With r²SCAN, we obtain for an O atom (bonded to 3 Ga; 2.52 Å from the defect) at interstitial H (charge -1; as H on metal; nearest metals Ga at 1.7 Å, Zn at 1.8 Å, Ga at 2.8 Å, Ga at 3.0 Å and Ga at 3.1 Å) in amorphous In-Ga-Zn oxide (In:Ga:Zn = 1:4:1) (remark: not checked against measurements; a learned potential made the glass; usually not the lowest form at this charge; without the cell's charged background, about 0.2 eV higher per unit of positive charge; with the core hole its sign may differ) an O 1s binding energy shift in the initial-state approximation, relative to the O mean in the pristine film of -0.69 eV and an O 1s binding energy shift in the initial-state approximation, relative to the same atom without the defect of -0.39 eV.
With r²SCAN, we obtain for an O atom (bonded to 3 Ga; 2.89 Å from the defect) at an O vacancy holding one H (charge -1; as H on metal; the missing O was bonded to 3 Ga and 1 Zn; nearest metals Ga at 1.6 Å, Ga at 1.7 Å, Ga at 2.3 Å, Zn at 2.6 Å and Ga at 3.4 Å) in amorphous Ga-Zn oxide (Ga:Zn = 5:1) (remark: not checked against measurements; a learned potential made the glass; metals trap two of the electrons; without the cell's charged background, about 0.2 eV higher per unit of positive charge; with the core hole its sign may differ) an O 1s binding energy shift in the initial-state approximation, relative to the O mean in the pristine film of -0.58 eV and an O 1s binding energy shift in the initial-state approximation, relative to the same atom without the defect of -0.25 eV.
Calculations on an O atom (bonded to 3 In and 1 Ga; 2.70 Å from the defect) at interstitial H (charge -1; as a hydroxyl; nearest metals In at 2.4 Å, In at 2.6 Å, In at 2.8 Å, In at 2.8 Å and In at 3.5 Å) in amorphous indium gallium oxide with an atomic In:Ga ratio of 3:1 with r²SCAN (remark: not checked against measurements; a learned potential made the glass; it may ionize in a larger cell; metals trap two of the electrons, and in HSE06 such forms are almost never as stable as charge +1; includes a lasting rearrangement of the glass; without the cell's charged background, about 0.2 eV higher per unit of positive charge; with the core hole its sign may differ) yield an O 1s binding energy shift in the initial-state approximation, relative to the O mean in the pristine film of 0.20 eV and an O 1s binding energy shift in the initial-state approximation, relative to the same atom without the defect of 0.29 eV.
Calculations on an O atom (bonded to 3 In and 1 Ga; 3.16 Å from the defect) at an O vacancy (charge 0; the missing O was bonded to 1 In and 2 Ga; nearest metals Ga at 1.5 Å, Ga at 1.8 Å, In at 2.9 Å, In at 2.9 Å and Zn at 3.2 Å) in amorphous In-Ga-Zn oxide (In:Ga:Zn = 1:2:1) with r²SCAN (remark: not checked against measurements; a learned potential made the glass; with the core hole its sign may differ) yield an O 1s binding energy shift in the initial-state approximation, relative to the O mean in the pristine film of 0.07 eV and an O 1s binding energy shift in the initial-state approximation, relative to the same atom without the defect of 0.07 eV.
Calculations on an O atom (bonded to 1 In and 2 Ga; 2.96 Å from the defect) at an O vacancy holding one H (charge -1; as H on metal; the missing O was bonded to 3 In and 1 Ga; nearest metals Ga at 1.9 Å, In at 2.4 Å, In at 2.6 Å, In at 2.7 Å and In at 3.1 Å) in amorphous indium gallium oxide with an atomic In:Ga ratio of 1:1 with r²SCAN (remark: not checked against measurements; a learned potential made the glass; it may ionize in a larger cell; metals trap two of the electrons, and in HSE06 such forms are almost never as stable as charge +1; includes a lasting rearrangement of the glass; without the cell's charged background, about 0.2 eV higher per unit of positive charge; with the core hole its sign may differ) yield an O 1s binding energy shift in the initial-state approximation, relative to the O mean in the pristine film of -0.33 eV and an O 1s binding energy shift in the initial-state approximation, relative to the same atom without the defect of -0.07 eV.
With r²SCAN, we obtain for an O atom (bonded to 4 In; 2.99 Å from the defect) at interstitial H (charge +1; as a hydroxyl; nearest metals In at 2.6 Å, In at 2.8 Å, In at 2.9 Å, In at 2.9 Å and In at 3.1 Å) in amorphous indium zinc oxide with an atomic In:Zn ratio of 5:1 (remark: not checked against measurements; a learned potential made the glass; without the cell's charged background, about 0.2 eV higher per unit of positive charge; with the core hole its sign may differ) an O 1s binding energy shift in the initial-state approximation, relative to the O mean in the pristine film of 0.15 eV and an O 1s binding energy shift in the initial-state approximation, relative to the same atom without the defect of 0.13 eV.
Calculations on an O atom (bonded to 4 Ga; 3.67 Å from the defect) at an O vacancy holding one H (charge -1; as H on metal; the missing O was bonded to 3 Ga; nearest metals Ga at 1.5 Å, Ga at 1.7 Å, Ga at 2.0 Å, Ga at 3.1 Å and Ga at 3.3 Å) in Ga<sub>2</sub>O<sub>3</sub> in the amorphous state with r²SCAN (remark: not checked against measurements; a learned potential made the glass; metals trap two of the electrons; without the cell's charged background, about 0.2 eV higher per unit of positive charge; with the core hole its sign may differ) yield an O 1s binding energy shift in the initial-state approximation, relative to the O mean in the pristine film of 0.55 eV and an O 1s binding energy shift in the initial-state approximation, relative to the same atom without the defect of 0.16 eV.
Calculations on an O atom (bonded to 3 In; 3.78 Å from the defect) at an O vacancy (charge +2; the missing O was bonded to 3 In and 1 Zn; nearest metals In at 2.0 Å, Zn at 2.3 Å, In at 2.4 Å, In at 2.7 Å and In at 3.5 Å) in amorphous In-Zn oxide (In:Zn = 1:3) with r²SCAN (remark: not checked against measurements; a learned potential made the glass; includes a lasting rearrangement of the glass; without the cell's charged background, about 0.2 eV higher per unit of positive charge; with the core hole its sign may differ) yield an O 1s binding energy shift in the initial-state approximation, relative to the O mean in the pristine film of -0.29 eV and an O 1s binding energy shift in the initial-state approximation, relative to the same atom without the defect of 0.23 eV.